Computed values

| crystal | space group | case | theory | remark | result |
|---|---|---|---|---|---|
| tantalum nitride (TaN) | P-62m, hexagonal | S hopping between interstitial positions, S on the N site with that atom kicked out in the ground state, along the fastest diffusion direction, [001], at 1 bar S2, assuming a dilute solution and no compound formation | PBEsol + harmonic transition-state theory on rescaled r2SCAN geometries and vibrations | not checked against measurements; the small cell strains the interstitial, raising its energy; the small cell strains the saddle, raising its energy; one saddle of the network is mostly a move of host atoms, with an assumed prefactor; a lower path may have been missed | log₁₀ of the permeability Φ (atoms m⁻¹ s⁻¹) at 100 °C -89.8; log₁₀ of the permeability Φ (atoms m⁻¹ s⁻¹) at 400 °C -42.4; log₁₀ of the permeability Φ (atoms m⁻¹ s⁻¹) at 800 °C -20.3 |
| amorphous In-Ga-Zn oxide (In:Ga:Zn = 2:3:1) | - | O atom (neighbours Ga at 2.02 Å (which has 5 O), In at 2.11 Å (4 O), In at 2.14 Å (5 O); 2.54 Å from the defect) at an O vacancy (charge 0; the missing O was bonded to 2 In and 2 Ga; nearest metals Ga at 1.6 Å, In at 2.0 Å, In at 2.2 Å, Ga at 2.2 Å and Zn at 3.5 Å) | LAK on r2SCAN geometries | such values missed their lab check; a learned potential made the glass | electric quadrupole coupling constant C_Q of the O-17 nucleus 4.84 MHz; quadrupolar asymmetry parameter η_Q 0.34 |
| reaction SiCl* → Cl* + Si* on Si-terminated NbSi2(10-12) precovered with 3.9 N per nm² | - | slab cell with a surface area of 1.53 nm² | harmonic transition-state theory on optB88-vdW//rev-vdW-DF2 | the same calculation in rev-vdW-DF2 missed its lab check on clean surfaces' barriers; the surface itself rearranges; the layer has a lower arrangement that the search missed; the search may have missed a lower arrangement of the layer | lg(k_fwd/s⁻¹) at 200 °C 8.3; lg(k_fwd/s⁻¹) at 300 °C 9.0; lg(k_fwd/s⁻¹) at 400 °C 9.5 |
| aluminum arsenide (AlAs) | F-43m, cubic | pure shear stress on the (110) plane in the [1-10] direction | r²SCAN | not checked against measurements; another distortion may set in much earlier | critical engineering shear strain at the stress peak 49 % |
| amorphous GaZnO_x (Ga/Zn = 5/1) | - | Ga atom (bonded to 4 O at 1.80 to 1.87 Å), pristine, quenched model 7 | HSE06 on r2SCAN geometries | such values missed their lab check; a learned potential made the glass | ⁷¹Ga quadrupole coupling C_Q (eQV_zz/h) -8.2 MHz |
| a single Sn adatom on bare AlN(10-10) | - | - | rev-vdW-DF2 | the same calculation in r2SCAN+rVV10 missed its lab check on barriers; assumes that the spin changes freely along the path | lowest hopping diffusion barrier 0.245 eV; hopping diffusion barrier along the second easiest direction 1.422 eV |
| amorphous InGaO_x (In/Ga = 1/1) | - | In atom (bonded to 5 O; 3.73 Å from the defect) at an O vacancy (charge 0; the missing O was bonded to 1 In and 2 Ga; nearest metals In at 1.3 Å, Ga at 1.6 Å, In at 3.5 Å, Ga at 3.5 Å and Ga at 3.5 Å) | HSE06 on r2SCAN geometries | such values missed their lab check, which had only other elements; a learned potential made the glass; includes a lasting rearrangement of the glass; the sign means little, as η is near 1 | quadrupole coupling constant C_Q of ¹¹⁵In 100 MHz |
| scandium trialuminide (Al3Sc) | Pm-3m, cubic | Be diffusing by the vacancy mechanism, substitutional on the Al site, paired with V_Al | PBEsol on r2SCAN geometries | not checked against measurements | solute–vacancy binding energy (positive = attractive) -0.05 eV |